crystal; case; functional; remark; result
bare silicon (001) wafer surface, 2×1 reconstructed; reaction Si2H6(g) → Si2H5* + H* (dissociative adsorption) at neighbouring atoms of two dimers in one row (bare Si and bare Si), surface cell area 2.36 nm²; transition-state theory on rev-vdW-DF2//r²SCAN+rVV10; r2SCAN+rVV10 missed its lab check on barriers; "log10 of the surface reaction rate constant in s⁻¹, starting from the adsorbed state, at 800 °C 10.7; log10 of the surface reaction rate constant in s⁻¹, starting from the adsorbed state, at 1000 °C 10.8"
a-SiO2 with 4.1 OH/nm²; reaction O-H* + SiCl4 → O-SiCl3* + HCl (first ligand exchange), surface cell area 1.45 nm²; transition-state theory on r²SCAN+rVV10; "this method missed its lab check on barriers; one patch of a glass that a learned potential made"; "log10 of the surface reaction rate constant in s⁻¹, starting from the adsorbed state, at 300 °C 1.4; log10 of the surface reaction rate constant in s⁻¹, starting from the adsorbed state, at 400 °C 2.8"
H-covered Si(001)-2×1; "reaction Ge2H6(g) + H* → GeH3* + GeH4(g) (exchange with a surface group; the molecule's Ge atom gives one of its own H atoms to the leaving group, and takes the surface's) at a surface Ge atom next to Ge, 2.36 nm² cell"; transition-state theory on HSE06-D3(BJ)//r²SCAN+rVV10; not checked against measurements; "log10 of the surface reaction rate constant in s⁻¹, starting from the adsorbed state, at 800 °C 6.1; log10 of the surface reaction rate constant in s⁻¹, starting from the adsorbed state, at 1000 °C 7.3"
NH2/OH/NH-terminated a-Si2N2O (1.7, 3.4 and 3.4 groups/nm², respectively); "etch step (*NH)(*O)SiF2 + HF(g) + H2O(g) → (*O)SiF3···*NH2 + H2O(g) (HF adding across the Si-N back bond, with H2O as the proton's relay; once the site has reacted with 1 HF), 1.18 nm² cell, at the silicon atom that initially has bonds of 1.58 and 1.60 Å to fluorine, 1.62 Å to oxygen and 1.68 Å to nitrogen"; transition-state theory on HSE06-D3(BJ)//r²SCAN+rVV10; "r2SCAN+rVV10 missed its lab check on barriers; a lower path may exist; its edge-sharing tetrahedra may be unusually reactive; one patch of a glass that a learned potential made; one site of one small amorphous model; the surface is metastable, as it has a lower form"; "log10 k (k in s⁻¹, reaction from the adsorbed state, 25 °C) -11.7; log10 k (k in s⁻¹, reaction from the adsorbed state, 250 °C) -1.7; log10 k (k in s⁻¹, reaction from the adsorbed state, 600 °C) 3.6"
clean Si(001)-2×1, with one As atom just under the site; reaction Si2H6(g) → Si2H5* + H* (dissociative adsorption) at the two atoms of one dimer (bare Si and bare Si), 2.36 nm² cell; transition-state theory on r²SCAN+rVV10; "this method missed its lab check on barriers; a lower path may exist"; "log10 of the surface reaction rate constant in s⁻¹, starting from the adsorbed state, at 800 °C 10.3; log10 of the surface reaction rate constant in s⁻¹, starting from the adsorbed state, at 1000 °C 10.7"
hydroxylated monoclinic ZrO2(001) with 7.5 bridging OH/nm²; "reaction O-H* + O-Hf(C5H5)(NMe2)2* → (O)2Hf(C5H5)(NMe2)* + HNMe2 (later ligand exchange; following O-H* + HfCp(NMe2)3 → O-Hf(C5H5)(NMe2)2* + HNMe2; the grafted Hf is bonded to two O and one OH of the surface), surface cell area 1.07 nm²"; transition-state theory on r²SCAN+rVV10; "this method missed its lab check on barriers; the products lie above the transition state"; "common logarithm of the reaction rate constant over the barrier (s⁻¹) at T = 100 °C 8.5; common logarithm of the reaction rate constant over the barrier (s⁻¹) at T = 200 °C 9.4; common logarithm of the reaction rate constant over the barrier (s⁻¹) at T = 300 °C 10.0; common logarithm of the reaction rate constant over the barrier (s⁻¹) at T = 400 °C 10.4"